| Formula | Symmetry | System | Theory | Remark | Result |
|---|---|---|---|---|---|
| gas-phase reaction CH3CH(CH3)NH2 → CH3CHCH2 + NH3 | - | - | transition-state theory on ωB97M(2)//PBE0-D3(BJ) with Lindemann falloff | the same calculation in ωB97M-V missed its lab check on main-group rates | log₁₀ of the unimolecular rate constant k_uni (s⁻¹) at 300 °C in 100 Pa of N2 -12.9 |
| wurtzite-structure AlN with 25% of its cation sites occupied by Er | - | zero stress, one Al36Er12N48 SQS supercell, coherent switching path through the planar layered-hexagonal structure | r2SCAN meta-GGA | not checked against measurements | ferroelectric switching barrier 234.7 meV per formula unit; energy offset of the reversed-polarization state from the starting state, without dopant migration 9.6 meV per formula unit; spontaneous polarisation along c, taken as half the switched charge 113.7 μC cm⁻² |
| IrTaSi | No. 62 | after r2SCAN structural relaxation, unit cell with b < a < c | PBEsol + Boltzmann transport with a constant mean free path | not checked against measurements | Δρ⊥/ρ0 (orbital, averaged over three axes, Bλ = 100 T·nm) 1.9 %; Δρ⊥/ρ0 (orbital, averaged over three axes, Bλ = 1000 T·nm) 67 %; ordinary (orbital) longitudinal magnetoresistance averaged over three axes at a field–mean-free-path product of 100 T nm 0.78 %; ordinary (orbital) longitudinal magnetoresistance averaged over three axes at a field–mean-free-path product of 1000 T nm 17 % |
| initially bare Cu(111), after adding 9.1 Cl per nm² | - | one impact of a neutral 50 eV Ar atom, incident along the normal, aimed at a point 0.1 Å from the middle of the widest gap between the top atoms, on a line that passes 0.09 Å from Cu 0.5 Å below the top and 1.39 Å from Cu 2.5 Å below the top, slab at 0 K, at the moment of the greatest force on the projectile | r²SCAN+rVV10 on r²SCAN geometries | not checked against measurements; the pseudopotentials make the closest collision's repulsion too high; one trajectory, not a mean | E_pot relative to the resting slab plus the isolated projectile 32.01 eV |
| a-Al2O3/a-In3GaZn2O8 stack | - | Al atom (bonded to 4 O at 1.74 to 1.80 Å; 2.3 Å into the amorphous Al2O3 from the interface) in a stack | r²SCAN ΔSCF on HSE06 geometries | atoms' shifts narrowly missed their lab check; one small model of the interface; the frozen core made Al's shifts 12% off in test molecules | Al 2p binding energy shift relative to the average inside the amorphous Al2O3 -0.01 eV |
| an adlayer of acac on Al-terminated RuAl(100) | - | 1.07 nm² cell, acac: acetylacetonate | RPBE//rev-vdW-DF2 | not checked against measurements; lies above a mixture of thinner and denser layers in rev-vdW-DF2 | integral formation energy per adsorbate at 1.9 nm⁻² coverage, vs. CH4(g), H2O(g) and H2(g) 4.67 eV |
| CH3OH* → CH3* + OH* reaction on silicon-terminated PtSi(011) (axes b < a < c) | - | - | RPBE//rev-vdW-DF2 | not checked against measurements | reaction energy for separately adsorbed reactants and products -2.53 eV |
| clean (110) facet of W | - | Mo(CO)6 adsorbed on a full inhibitor layer of butylamine (bound by BuNH2 → C4H10N* + ½ H2; 6.1 per nm²), 1.48 nm² periodic slab model | r²SCAN+rVV10 | not checked against measurements | E_ads of the molecule (negative = bound) -0.34 eV |